Calculated properties

Nb3In (space group Pm-3n), substitutional Li on the In site (LiIn), 1 out of 8 by DFT (r2SCAN) => lattice parameter a 5.290 Å, average bond length at the dopant site (12 nearest neighbors) 2.913 Å, relative variation of the volume per atom -0.946 %
pentavanadium octasulfide (V5S8) (space group C2/m), substitutional Au on the vanadium site (Au_{V}) (site 1 of 3), 1 out of 10 by DFT (PBEsol) => lattice parameter a 11.18 Å, b-axis lattice constant 6.554 Å, length of lattice vector c 7.810 Å, average bond length at the dopant site (6 nearest neighbors) 2.512 Å, relative variation of the volume per atom 3.347 %